Simulation summary

| compound | symmetry | functional | result |
|---|---|---|---|
| La8CoNiIr2 intermetallic | Cmmm | r2SCAN | Ni quadrupolar coupling magnitude 26.8 MHz; max. NQR freq. (Ni) 14.2 MHz |
| YbGaGe | P63/mmc | r2SCAN | Ge quadrupolar coupling magnitude 17.2 MHz; max. NQR freq. (Ge) 2.87 MHz |
| Ba2InGa3Al4 intermetallic | P-4m2 | r2SCAN | In quadrupolar coupling magnitude 230 MHz; max. NQR freq. (In) 38.4 MHz |
| EuIn2 intermetallic | P6_3/mmc | r2SCAN | In quadrupolar coupling magnitude 82.9 MHz; max. NQR freq. (In) 13.8 MHz |